Computed values

| formula | space group | functional | remark | energy of formation [eV/atom] |
|---|---|---|---|---|
| Sn2Ti2S3Te5 | P3m1 | r²SCAN | doubtful: it includes the strain energy of another functional's geometry | -0.43 |
| ordered K0.5Li1.5S | R-3m | HSE06 | doubtful: it includes the strain energy of another functional's geometry | -1.28 |
| TlMgSbBr6 | P-31c | PBEsol | - | -1.09 |
| Co8Pt3 | C2/m | PBEsol | - | -0.04 |
| Hg5SnSe5Te | Pmm2 | PBEsol | - | -0.15 |
| CoPtNi2Ge2 | P4mm | SevenNet-0 (machine-learned potential) | - | -0.27 |
| BaMoPO6 | P312 | N12 | - | -2.24 |
| Mg3CuZn2CdSi2 | Amm2 | BEEF-vdW | doubtful: it includes the strain energy of another functional's geometry | 0.00 |
| Y3Sc3AsTe5 | Cm | LDA | doubtful: it includes the strain energy of another functional's geometry | -1.38 |
| SrBaNb2O6 | P4/mmm | LAK | doubtful: it includes the strain energy of another functional's geometry | -3.04 |
| Mn4Ni5 | I4/mmm | MACE-MPA-0 (machine-learned potential) | not the ground state | -0.05 |
| BaPtGe2 | R-3m | r2SCAN+rVV10 | - | -0.77 |